Calculated properties

Formula & Space group & System & Theory & Distance between Au and its nearest neighbor As in the +1 charge state [Å] & Distance between Au and its nearest neighbor Se in the -1 charge state [Å] \\
\hline
orthorhombic GeAsSe & Pnna & Au at an interstitial site & r2SCAN+rVV10 & 2.47 & 2.42 \\